Calculated properties

[r2SCAN+rVV10] MgTe0.244Se0.756 (F-43m), random alloy: mean nearest-neighbor Mg–Te bond distance = 2.75 Å, mean nearest-neighbor Mg–Se bond distance = 2.58 Å
[r2SCAN] Ni₀.₂₅₄Co₀.₇₄₆ (Fm-3m), random solid solution: average Ni–Ni nearest-neighbor distance = 2.47 Å, mean nearest-neighbor Ni–Co bond distance = 2.47 Å, average Co–Co nearest-neighbor distance = 2.47 Å
[r2SCAN+rVV10] Bi₂Te₀.₇₃₃Se₂.₂₆₇ (R-3m), random solid solution: mean nearest-neighbor Bi–Te bond distance = 3.12 Å, mean nearest-neighbor Bi–Se bond distance = 2.98 Å
[r2SCAN+U] MgV₁.₅Al₀.₅O₄ (I4₁/a), random solid solution: mean nearest-neighbor V–O bond distance = 2.03 Å, mean nearest-neighbor Al–O bond distance = 1.92 Å
[r2SCAN] Y₁.₇₉₂In₀.₂₀₈O₃ (Ia-3), random solid solution: mean nearest-neighbor Y–O bond distance = 2.28 Å, mean nearest-neighbor In–O bond distance = 2.23 Å
[r2SCAN] Ti₃Ga₀.₅Ge₀.₅C₂ (P6₃/mmc), random solid solution: mean nearest-neighbor Ti–Ga bond distance = 2.79 Å, mean nearest-neighbor Ti–Ge bond distance = 2.78 Å, average Ga–Ga nearest-neighbor distance = 3.04 Å, mean nearest-neighbor Ga–Ge bond distance = 3.08 Å, average Ge–Ge nearest-neighbor distance = 3.15 Å
[r2SCAN] CoAl₀.₅Zr₀.₅ (Pm-3m), random solid solution: mean nearest-neighbor Co–Al bond distance = 2.60 Å, mean nearest-neighbor Co–Zr bond distance = 2.66 Å
[r2SCAN] Ba₀.₁Ca₀.₉WO₄ (I4₁/a), random solid solution: mean nearest-neighbor Ba–O bond distance = 2.65 Å, mean nearest-neighbor Ca–O bond distance = 2.47 Å
[r2SCAN+rVV10] W₀.₉₅Hf₀.₀₅Se₂ (P6₃/mmc), random solid solution: mean nearest-neighbor W–Se bond distance = 2.53 Å, mean nearest-neighbor Hf–Se bond distance = 2.62 Å
[r2SCAN] Cu2ZnSi0.5Sn0.5S4 (Pmn21), random alloy: mean nearest-neighbor Si–S bond distance = 2.16 Å, mean nearest-neighbor Sn–S bond distance = 2.42 Å
[r2SCAN] Ca₀.₇₅Sr₀.₂₅MoO₄ (I4₁/a), random solid solution: mean nearest-neighbor Ca–O bond distance = 2.47 Å, mean nearest-neighbor Sr–O bond distance = 2.55 Å
[r2SCAN] Ag₁.₁₂₅Cu₁.₈₇₅PS₄ (Pmn2₁), random solid solution: mean nearest-neighbor Ag–S bond distance = 2.52 Å, mean nearest-neighbor Cu–S bond distance = 2.31 Å
[r2SCAN] Al₀.₆₃₁Ga₀.₃₆₉P (F-43m), random solid solution: mean nearest-neighbor Al–P bond distance = 2.37 Å, mean nearest-neighbor Ga–P bond distance = 2.37 Å
[r2SCAN+rVV10] ZrSe1.875S1.125 (P21/m), random alloy: mean nearest-neighbor Zr–Se bond distance = 2.78 Å, mean nearest-neighbor Zr–S bond distance = 2.71 Å, average Se–Se nearest-neighbor distance = 2.34 Å, mean nearest-neighbor Se–S bond distance = 2.22 Å, average S–S nearest-neighbor distance = 2.07 Å
[r2SCAN+U] Ni0.625Cu0.375O (Fm-3m), random alloy: mean nearest-neighbor Ni–O bond distance = 2.10 Å, mean nearest-neighbor Cu–O bond distance = 2.12 Å
[r2SCAN] RuAl₀.₂₃₃Sc₀.₇₆₇ (Pm-3m), random solid solution: mean nearest-neighbor Ru–Al bond distance = 2.67 Å, mean nearest-neighbor Ru–Sc bond distance = 2.74 Å
[r2SCAN+rVV10] Cu₂ZnSi₀.₃₃₃Ge₀.₆₆₇Te₄ (I-42m), random solid solution: mean nearest-neighbor Si–Te bond distance = 2.56 Å, mean nearest-neighbor Ge–Te bond distance = 2.63 Å
[r2SCAN] Co₀.₅Rh₁.₅MnSn (Fm-3m), random solid solution: mean nearest-neighbor Co–Mn bond distance = 2.64 Å, mean nearest-neighbor Co–Sn bond distance = 2.65 Å, mean nearest-neighbor Rh–Mn bond distance = 2.70 Å, mean nearest-neighbor Rh–Sn bond distance = 2.69 Å
[r2SCAN] Ta₂.₂₅Zr₀.₇₅AlC₂ (P6₃/mmc), random solid solution: mean nearest-neighbor Ta–C bond distance = 2.21 Å, mean nearest-neighbor Zr–C bond distance = 2.28 Å
[r2SCAN] Zr5Ge1.5Pt1.5 (P63/mcm), random alloy: mean nearest-neighbor Zr–Ge bond distance = 2.89 Å, mean nearest-neighbor Zr–Pt bond distance = 2.90 Å, average Ge–Ge nearest-neighbor distance = 3.36 Å, mean nearest-neighbor Ge–Pt bond distance = 3.41 Å, average Pt–Pt nearest-neighbor distance = 3.10 Å
[r2SCAN] Ti₂AlC₀.₇₅N₀.₂₅ (P6₃/mmc), random solid solution: mean nearest-neighbor Ti–C bond distance = 2.10 Å, mean nearest-neighbor Ti–N bond distance = 2.08 Å
[r2SCAN+U] Sr₃V₀.₅Mn₁.₅O₇ (I4/mmm), random solid solution: mean nearest-neighbor V–O bond distance = 1.89 Å, mean nearest-neighbor Mn–O bond distance = 1.94 Å
[r2SCAN] Mg₀.₉Zn₀.₁WO₄ (P2/c), random solid solution: mean nearest-neighbor Mg–O bond distance = 2.09 Å, mean nearest-neighbor Zn–O bond distance = 2.11 Å
[r2SCAN] ZnSn₀.₃₇₅Si₀.₆₂₅P₂ (I-42d), random solid solution: mean nearest-neighbor Sn–P bond distance = 2.49 Å, mean nearest-neighbor Si–P bond distance = 2.27 Å
[r2SCAN] SrInYO₄ (Pnma), random solid solution: mean nearest-neighbor In–O bond distance = 2.22 Å, mean nearest-neighbor Y–O bond distance = 2.28 Å
[r2SCAN+rVV10] Bi₂Te₀.₃₃₃Se₂.₆₆₇ (R-3m), random solid solution: mean nearest-neighbor Bi–Te bond distance = 3.12 Å, mean nearest-neighbor Bi–Se bond distance = 2.97 Å
[r2SCAN+rVV10] Ti₀.₉Zr₀.₁S₃ (P2₁/m), random solid solution: mean nearest-neighbor Ti–S bond distance = 2.52 Å, mean nearest-neighbor Zr–S bond distance = 2.62 Å
[r2SCAN] Sr₀.₉₃₈Ni₀.₀₆₂O (Fm-3m), random solid solution: mean nearest-neighbor Sr–O bond distance = 2.58 Å, mean nearest-neighbor Ni–O bond distance = 2.59 Å
[r2SCAN] Ti₂In₀.₅Al₀.₅N (P6₃/mmc), random solid solution: mean nearest-neighbor Ti–In bond distance = 2.92 Å, mean nearest-neighbor Ti–Al bond distance = 2.89 Å, average In–In nearest-neighbor distance = 3.07 Å, mean nearest-neighbor In–Al bond distance = 3.02 Å, average Al–Al nearest-neighbor distance = 2.97 Å
[r2SCAN+rVV10] AgInSe₁.₇₉₂S₀.₂₀₈ (I-42d), random solid solution: mean nearest-neighbor Ag–Se bond distance = 2.64 Å, mean nearest-neighbor Ag–S bond distance = 2.52 Å, mean nearest-neighbor In–Se bond distance = 2.60 Å, mean nearest-neighbor In–S bond distance = 2.49 Å
[r2SCAN] NbV0.75P0.25O5 (Pnma), random alloy: mean nearest-neighbor V–O bond distance = 1.70 Å, mean nearest-neighbor P–O bond distance = 1.53 Å
[r2SCAN] LaAuGe₀.₇₅Sn₀.₂₅ (P6₃mc), random solid solution: mean nearest-neighbor Au–Ge bond distance = 2.62 Å, mean nearest-neighbor Au–Sn bond distance = 2.74 Å